Computed values

Task: estimate the LAK on r²SCAN geometries result for an In atom (bonded to 6 O; 3.79 Å from the defect) at an O vacancy (charge +2; the missing O was bonded to 3 In and 1 Ga; nearest metals In at 2.1 Å, In at 2.5 Å, In at 2.5 Å, Ga at 2.8 Å and Ga at 3.7 Å) in non-crystalline In–Ga–Zn oxide with [In]:[Ga]:[Zn] = 3:2:1 (remark: such values missed their lab check, which had only other elements; a learned potential made the glass).
Answer: nuclear quadrupole interaction constant C_Q(¹¹⁵In) 233 MHz

Task: estimate the rev-vdW-DF2 on r²SCAN+rVV10 geometries result for one Sn atom on free-standing monolayer 1H-MoSe2 with one Se vacancy in the upper face (remark: not checked against measurements; assumes that the spin changes freely).
Answer: through-layer migration barrier for an atom landing on the upper face, relative to its landing site 5.67 eV and bottom-to-top penetration barrier (E_b) from the as-landed adsorbed state 3.42 eV

Q: What does r²SCAN+rVV10 give for pyridine adsorbed on clean Pt(111) surface (A = 1.07 nm² per cell) (remark: its electronic state is in doubt)?
A: The adsorption energy of the intact molecule, negative when bound is -2.09 eV.

Q: What does r²SCAN with half a core hole give for an O atom (neighbours Ga at 1.81 Å (which has 4 O), In at 2.12 Å (5 O), In at 2.16 Å (5 O); 3.39 Å from the defect) at an O vacancy (charge 0; the missing O was bonded to 4 In; nearest metals In at 1.9 Å, In at 2.1 Å, In at 2.3 Å, In at 3.0 Å and Ga at 3.2 Å) in amorphous indium gallium oxide with an atomic In:Ga ratio of 3:1 (remark: such values missed their lab check; a learned potential made the glass; it may ionize in a larger cell)?
A: The O K-edge NEXAFS onset shift referenced to the same atom without the defect is -0.31 eV and the E_centroid(with defect) − E_centroid(without defect) for the same atom's O K-edge absorption is 0.07 eV.

Task: estimate the HSE06-D3(BJ)//r²SCAN+rVV10 result for the reaction C4H12NOSi* + H* → C4H13NOSi at a full inhibitor layer of bis(dimethylamino)dimethylsilane (bound by SiMe2(NMe2)2 + H* → SiC4H12N* + C2H7N; 2.1 per nm²) on amorphous SiO2 with 4.1 OH per nm² (1.45 nm² cell) (remark: r2SCAN+rVV10 missed its lab check on layers' densities and losses; one patch of a glass that a learned potential made; the slab has a lower form).
Answer: energy of reaction to the separated products 2.44 eV

Q: What does ωB97M-V//ωB97X-D3(BJ) give for gaseous YBr3 (name: yttrium tribromide)?
A: The energy change on structural relaxation of the cation after vertical ionization is -0.86 eV and the change in anion energy upon geometry optimization from the neutral structure is -0.13 eV.

Task: estimate the HSE06 on r²SCAN geometries result for an O atom (bonded to 2 In, 1 Ga and 1 Zn; 3.64 Å from the defect) at interstitial H (charge -1; as H on metal; nearest metals Zn at 1.7 Å, In at 2.1 Å, Zn at 2.9 Å, Ga at 3.0 Å and In at 3.2 Å) in InGaZnO4 (amorphous) (remark: such values missed their lab check; a learned potential made the glass; usually not the lowest form at this charge; includes a lasting rearrangement of the glass; the sign means little, as η is near 1).
Answer: electric quadrupole coupling constant C_Q of the O-17 nucleus 2.36 MHz

Q: What does RPBE//rev-vdW-DF2 give for the H adatom on Cp-covered Mo(110) (1.7 Cp nm⁻²) (in-plane cell area 1.75 nm²) (remark: the same calculation in rev-vdW-DF2 missed its lab check on clean surfaces; the clean surface's cell may differ in width)?
A: The adsorption energy penalty vs. the clean surface (positive = weaker binding) is 0.11 eV.

Task: estimate the a mean-field microkinetic model on optB88-vdW//rev-vdW-DF2 (worse than guessing on published processes) result for thermal ALD of NiAl on Al/Ni-terminated NiAl(110) from Ni(iPr-dad)2, then AlI3, then H2 (doses: 10 Pa for 2 s then 100 Pa for 10 s then 100 Pa for 10 s, with 5 s purges, iPr-dad: 1,4-diisopropyl-1,4-diazabutadiene) (remark: this model missed its lab check; the model has no sink for the precursor's carbon, so any that stays limits growth; no growth of NiAl, with solid AlN favoured; that may be false, as this functional puts deposition too far uphill).
Answer: net Al deposition per ALD cycle at 200 °C 0.00 atoms/nm², net Ni deposition per ALD cycle at 200 °C 0.00 atoms/nm², net Al deposition per ALD cycle at 300 °C 0.011 atoms/nm² and net Ni deposition per ALD cycle at 300 °C 0.012 atoms/nm²

Task: estimate the PBE0-D3(BJ) result for the gas-phase reaction Si(CH3)3(OC(CH3)(CHC(CH3)(O))) → Si(CH3)3(OH) + CH3C(O)CHCCH2 (remark: not checked against measurements).
Answer: reaction enthalpy Δ_rH at T = 298 K 137.8 kJ mol⁻¹ and molar reaction entropy at 298 K, 1 bar 188 J/(mol K)

Task: estimate the r²SCAN+rVV10 result for a free-standing (100) slab of polar orthorhombic (Pca21) HfO2 with 6 cation layers (top and bottom surfaces each with 1 adsorbed HCl per 25 Å² cell, polar direction c) (remark: the same calculation in HSE06 missed its lab check; sensitive to the arrangement of H; the k-mesh can miss a band edge).
Answer: ionization energy from the bulk VBM averaged over both surfaces 8.49 eV

Q: What does optB88-vdW//rev-vdW-DF2 give for TiBr2 adsorbed on C54-TiSi2(111) with Si termination (remark: the same calculation in rev-vdW-DF2 missed its lab check)?
A: The formation energy, ΔE_form, using solid Ti, HBr gas and H2 gas as references is -3.91 eV.

Task: estimate the r²SCAN on r²SCAN+rVV10 geometries result for intact adsorbed N2 on Ru(0001) slab with an ordered (2×2) overlayer of O adatoms in threefold hcp positions (¼ monolayer) (surface coverage 0.99 nm⁻²).
Answer: WF after adsorption 5.28 eV

Task: estimate the rev-vdW-DF2//r²SCAN+rVV10 result for the reaction SnH4(g) + H* → SnH3* + H2(g) (exchange with a surface group; the two bonds swap partners) at a surface Ge atom next to Si on H/Si(001)-(2×1) (A = 2.36 nm² per surface cell) (remark: not checked against measurements).
Answer: activation barrier relative to the adsorbed state 1.61 eV, relative energy of the transition state (zero = separated reactants) 1.39 eV, reverse activation energy from the adsorbed products 2.11 eV and overall energy barrier including desorption (largest rise from any state to a later one) 1.61 eV

Q: What does r²SCAN+rVV10 give for Dy-doped zinc-blende GaN (16.7% of cations replaced) (0 GPa, Ga40Dy8N48 quasirandom supercell, single configuration) (remark: not checked against measurements)?
A: The a-axis length is 4.613 Å.

Task: estimate the r²SCAN + T-matrix and Boltzmann transport result for an interstitial zinc atom in Si-I (charge q = 0, n_def = 1×10²⁰ cm⁻³) (remark: this method missed its lab check).
Answer: avg. phonon-defect relaxation rate 1/τ_def (f = 1 THz) 0.23 ns⁻¹, avg. phonon-defect relaxation rate 1/τ_def (f = 1.5 THz) 1.8 ns⁻¹, avg. phonon-defect relaxation rate 1/τ_def (f = 2 THz) 14 ns⁻¹, avg. phonon-defect relaxation rate 1/τ_def (f = 3 THz) 260 ns⁻¹, avg. phonon-defect relaxation rate 1/τ_def (f = 4 THz) 100 ns⁻¹ and avg. phonon-defect relaxation rate 1/τ_def (f = 6 THz) 110 ns⁻¹

Task: estimate the r²SCAN+rVV10 result for wurtzite AlN containing 8.33 at.% scandium relative to total cations ((0001) layer under equibiaxial strain of +3%, one Al44Sc4N48 special quasi-random cell, domain-wall-free polarity inversion through the h-BN-like layered structure) (remark: this method missed its lab check; real films switch at far lower fields).
Answer: theoretical intrinsic coercivity from the steepest slope of the polarization-reversal path, forward 20.3 MV/cm and E_c (intrinsic, max. path slope, backward) 20.3 MV/cm

Task: estimate the RPBE result for pseudomorphic Pd on Ir(111) (remark: the same calculation in r2SCAN+rVV10 missed its lab check on wetting).
Answer: E_b(1 ML) = (E_slab + N E_atom − E_ML/slab)/N 3.41 eV and energy cost per atom of placing the first monolayer in the second layer, with the substrate's top layer above it 0.58 eV

Q: What does dielectric-dependent range-separated hybrid r²SCAN give for F adatom on freestanding monolayer 1T-SnSe2 (remark: the same atoms are lower as another defect; such values missed their lab check)?
A: The (+1/0) donor level above the valence band is 1.08 eV, the (+1/0) donor level below the conduction band is 1.28 eV, the ε(+1/0) vs. vacuum is -5.96 eV, the (0/−1) acceptor level above the valence band is 1.39 eV, the (0/−1) acceptor level below the conduction band is 0.97 eV and the ε(0/-1) vs. vacuum is -5.66 eV.

Task: estimate the r²SCAN+rVV10 result for Hf/C co-substituted wurtzite AlN (2.08% of cation sites Hf, 2.08% of anion sites C) (0 GPa, Al47HfCN47 quasirandom supercell, single configuration).
Answer: mean Born effective charge of aluminum at right angles to the c axis 2.54 e, mean transverse (Born) effective charge Z*_T of Al for displacement and polarization along c 2.69 e, mean Born effective charge of hafnium at right angles to the c axis 3.41 e, mean transverse (Born) effective charge Z*_T of Hf for displacement and polarization along c 4.86 e, mean Born effective charge of nitrogen at right angles to the c axis -2.56 e and mean transverse (Born) effective charge Z*_T of N for displacement and polarization along c -2.72 e

Q: What does r²SCAN+rVV10 give for an As atom (bonded to 3 H, and to Ru of the surface) of intact adsorbed AsH3 on bare RuAl(110) surface (surface coverage 1.00 nm⁻²) (remark: at best metastable, as a reacted form is lower)?
A: The length of the As–H bond is 1.51 Å, the r(As_ads–Ru_surf) is 2.42 Å and the height above the topmost non-hydrogen atom of the adsorbate-free surface is 2.5 Å.

Q: What does rev-vdW-DF2//r²SCAN+rVV10 give for the reaction O-H* + Hf(NMe2)4 → O-Hf(NMe2)3* + HNMe2 (Hf(NMe2)4 = tetrakis(dimethylamido)hafnium) at a full inhibitor layer of acetylacetone (enol) (bound by Hacac + OH* → C5H7O2* + H2O; 3.6 per nm²), less one molecule per cell, on amorphous Al2O3 with 7.2 OH/nm² (A = 1.11 nm² per cell) (remark: not checked against measurements; one patch of a glass that a learned potential made; the separated products may be too high; the slab has a lower form)?
A: The reaction energy to the fully separated products, referenced to the separated reactants is -0.14 eV.

Task: estimate the ωB97M-V//ωB97X-D3(BJ) result for the gas-phase dissociation Ni(C2Me2)(CO)2⁻ → Ni(CO)2⁻ + MeC≡CMe (C2Me2: 2-butyne) (remark: not checked against measurements; the double hybrid and the other functionals disagree; more diffuse functions might bind the anion more; the ion is at best metastable).
Answer: fragmentation energy at 0 K 0.93 eV

Q: What does scalar-relativistic CCSD(T) give for a two-atom system of uncharged O and Ag in free space (state: lowest found, energy reference: free atoms) (remark: not checked against measurements)?
A: The interaction energy at a separation of 1.8 Å is -1.543 eV.

Q: What does B2GP-PLYP-D3(BJ)//ωB97X-D3(BJ) give for the gas-phase dissociative electron attachment e⁻ + Zr(CH2SiMe3)Cl3 → Zr(CH2SiMe3)Cl2⁻ + Cl (remark: not checked against measurements; a ground state's spin is unsure)?
A: The thermodynamic energy threshold E_thr at 0 K is 4.04 eV.

Task: estimate the ωB97M-V/SMD//B3LYP-D4 with no outer waters result for the aqueous conversion of [Ag(C2H4NO2)(H2O)3] (distorted seesaw, singlet, ligand bound by 1 amine N) to [Ag(C2H4NO2)(H2O)] (T-shaped, singlet, ligand bound by 1 amine N and 1 carboxyl O) (balanced by liquid water; ligand, in any protonation state: glycinate) (remark: not checked against measurements).
Answer: ΔG°(25 °C) -14.4 kJ mol⁻¹

Q: What does r²SCAN+rVV10 give for the reaction Si-O + NH3 → Si-NH2 + H-O of one molecule with one Si-O bond in amorphous phase of Si2N2O (product structure for one 1.61 Å bond taken as typical, between an attacked Si with 3 O and 1 N nearest neighbours and a leaving O with 2 Si at 122° to the bond) (remark: a learned potential made the glass; other bonds change too; the attacked bond doesn't fully break)?
A: The partial charge of the attacked silicon from Bader analysis is 3.19 e, the AIM charge on the departing oxygen atom is -1.54 e, the q_Bader(N of the molecule) is -1.65 e and the atoms-in-molecules (AIM) net charge of the transferred hydrogen is 0.66 e.

Task: estimate the RPBE//rev-vdW-DF2 result for scission of surface-bound Al(CH3)3Cl into surface-bound Al(CH3)2Cl and CH3 on Rh(211) (remark: a pose with a barely broken bond is lower; the top lies below the separated reactants or products).
Answer: E_TS − E_IS, with the adsorbed reactant as initial state -0.05 eV

Q: What does optB88-vdW//rev-vdW-DF2 give for the reaction CCHCC* → CCHC* + C* on Ir(211) (remark: not checked against measurements)?
A: The reaction energy with each species adsorbed separately is -0.38 eV.

Q: What does r²SCAN-D4//ωB97X-D3(BJ) give for the gas-phase dissociative electron attachment e⁻ + ZnCl(dmae) → ZnCl⁻ + dmae (dmae: 2-dimethylaminoethoxo) (remark: not checked against measurements)?
A: The thermodynamic energy threshold E_thr at 0 K is 1.84 eV.

Task: estimate the rev-vdW-DF2 result for adsorbed CO on CoSi(100) (mixed Co/Si termination, SiCl precoverage 8.5 nm⁻²) (in-plane cell area 1.17 nm²) (remark: the layer rearranges into a higher form than its reference, and a lower one may exist; the search may have missed a lower arrangement of the layer).
Answer: net charge of the adsorbed species by Bader analysis -0.24 e, work-function difference between the surface with and without the adsorbate 0.06 eV and highest harmonic vibrational frequency of the adsorbate 1990 cm-1

Task: estimate the harmonic transition-state theory on RPBE//rev-vdW-DF2 result for the H-transfer step from adsorbed CHCHCHO to the Cu(111) surface, CHCHCHO* → CCHCHO* + H*.
Answer: log10(k_f/s⁻¹) at 200 °C 3.3, log10(k_f/s⁻¹) at 300 °C 5.0, log10(k_f/s⁻¹) at 400 °C 6.2 and log10(k_rev/s⁻¹) at 300 °C, per site at unit coverages 7.6